Simulation summary

compound	symmetry	system	theory	remark	result
W2Mo2S7Se	Cm	-	PET-OMat-S+D3(BJ) (machine-learned potential)	-	volume per atom 17.8 Å³ per atom
hexagonal NbSTe	P-6m2, No. 187	-	DFT-LDA	-	electronic DOS in a window of about ±0.2 eV centered on the Fermi energy 1.155 states/eV per atom
orthorhombic ordered Mg0.75Zn0.25O	Imm2, No. 44	under uniaxial strain of -1% in the [100] direction	DFT (PBEsol)	-	electron band mass 0.30 m₀
orthorhombic ordered Si0.5Sn0.5	Pmma, No. 51	-0.75% biaxial strain parallel to (001)	GFN1-xTB (tight binding)	without LO-TO splitting	highest Γ-point phonon frequency 467 cm^-1